- orthorhombic STO in Amm2, wavelength: 589: HSE06 with independent particles, at long wavelengths long-wave refractive index by independent particles on HSE06's bands 2.14, long-wave birefringence by independent particles on HSE06's bands 0.013; vs measured: SrTiO3 (cubic, Pm-3m): refractive index = 2.41 (mean index); SrTiO3 (phase not stated): size of the birefringence = 0.0024 (single crystal, fully 18O-substituted, approximate low-temperature maximum, under 1.40 kV/cm along [110], rotating analyzer)
- monoclinic BiCd4O10B3 in Cm, (130) surface plane: r2SCAN meta-GGA surface energy 0.83 J/m2
- tetragonal InPt5P in P4/mmm: r2SCAN meta-GGA density 16.88 g/cm³, energy above competing phases -26 meV/atom, cohesive energy 5.38 eV/atom, states at Fermi level 0.18 per eV per atom
- Rh2Si in Pnma: r2SCAN meta-GGA spin polarisation of the current, negative for the minority spin 0.00 %, lowest plasma frequency of any direction 2.87 eV, highest plasma frequency of any direction 3.45 eV, resistivity times mean free path 14.2 10⁻¹⁶ Ω m², resistivity times mean free path, along the best axis 11.7 10⁻¹⁶ Ω m², resistivity times mean free path, along the worst axis 16.1 10⁻¹⁶ Ω m²
- cubic Nb6Ca4O19 in I23: G0W0 from r²SCAN calculated least direct gap by G0W0, before the exciton 3.75 eV
- orthorhombic CaSr2As2 in Ibam: Boltzmann equation in r²SCAN+rVV10 share of the lattice thermal conductivity that is tunnelling between modes at 300 K by the Boltzmann equation in r2SCAN 11.28 %, ratio of the lattice thermal conductivity in r2SCAN with dispersion forces at 300 K in the best direction to that in the worst 1.34, lattice thermal conductivity in r2SCAN with dispersion forces at 300 K in the worst direction 1.35 W/(m K), mean width of the phonons, as a share of their frequency, in r2SCAN with dispersion forces at 300 K 2.9 %, mean lattice thermal conductivity at 300 K by the Boltzmann equation in r2SCAN 1.62 W/(m K)
- Ca2LaN in P4/nmm: r2SCAN meta-GGA volume 29.2 Å³/atom
- orthorhombic sodium germanate in Cmc21: HSE06 hybrid DFT net magnetic moment 0.00 μB/atom